| Formula | Symmetry | Case | Method | Remark | net magnetization [μB per atom] |
|---|---|---|---|---|---|
| BaSrNi2O6 | Fm-3m | - | HSE | doubtful | 0.00 |
| Fe2 O4 Pb1 | Fd-3m | - | HSE | not the ground state | 1.43 |
| Hf1 S4 V1 | P2/m | - | vdW-DF-C09 | - | 0.17 |
| Al2 Co3 V1 | P4/mmm | +1.2% uniaxial strain along [001] | r²SCAN | - | 0.38 |
| Br2 O2 Sm1 Y1 | Imma | +1% biaxial strain in the (001) plane | M05-2X | - | 0.83 |
| Ni7Cu | Fm-3m | on the lattice of Pd7Cu | DFT-LDA | - | 0.50 |
| Ba1 O6 Rh1 Si1 | P312 | - | PBEsol+SOC | - | 0.13 |
| Br6 Cs2 Mn1 Sr1 | Fm-3m | - | HSEsol | - | 0.50 |
| Ti2CuPdAl2 | C2/m | - | r²SCAN | - | 0.43 |
| TiCoS2 | P-31m | - | GGA-PBEsol | doubtful | 0.06 |
| Co1 Ni2 Zn3 Zr3 | P-62m | - | HSE | - | 0.10 |
| Ag1 Al1 Cu2 O4 | I-42m | - | HISS | - | 0.25 |